1. Fe2Si (P-62m): r2SCAN density of states within about 0.2 eV of the Fermi level 0.433 states/eV per atom, spin polarisation near the Fermi level -59.92 %, largest spin moment on one atom 2.574 μB
2. ZrSn2S4Se2 (Cm), +2.4% uniaxial strain along [010], other dimensions held: r2SCAN+D3(BJ) hole mass (harmonic mean over directions) 0.911 m_e, energy relative to the unstrained cell 5.242 meV/atom, uniaxial stress, positive in tension 2.872 GPa
3. Fe2As2O7 (P21/c): r2SCAN density of states within about 0.4 eV of the Fermi level 0.185 states/eV per atom, spin polarisation near the Fermi level -94.21 %, largest spin moment on one atom 3.687 μB
4. YCo2Si2 (I4/mmm), at 20 GPa: r2SCAN change in volume -9.651 %
5. V2CrS4Se2 (P3m1): rev-vdW-DF2 energy of formation -0.85 eV per atom
6. HfW2O8 (P-3m1): r2SCAN+D3(BJ) theoretical smallest direct gap 4.212 eV
7. LiTiSe2 (P-3m1), at 4 GPa: PBEsol elastic constant C13 47.29 GPa, elastic constant C33 119.1 GPa, elastic constant C44 58.31 GPa, Poisson's ratio (Hill average) 0.227, longitudinal speed of sound in a polycrystal 5.263 km/s, transverse speed of sound in a polycrystal 3.126 km/s
8. Mo3Cr2 (P4/mmm), -1.2% uniaxial strain along [001]: r2SCAN density of states within about 0.2 eV of the Fermi level 0.554 states/eV per atom, energy relative to the unstrained cell 2.498 meV/atom, uniaxial stress, positive in tension -5.071 GPa
9. KAlSe2 (I4/mcm), -1.2% biaxial strain in the (001) plane: MACE-MPA-0 (machine-learned potential) energy relative to the unstrained cell 1.334 meV/atom, mean in-plane stress, positive in tension -0.680 GPa
10. IrPtNiSi3 (Pmm2): PBEsol lowest optical phonon at the zone centre (negative if imaginary) 39.58 cm⁻¹
11. Ca2Ni3As (R-3m): PET-OMat-S (machine-learned potential) (remark: without LO-TO splitting) top optical phonon 233 cm⁻¹
12. In3Ga3Sb2As4 (P3m1): PBEsol theoretical band gap 0.00 eV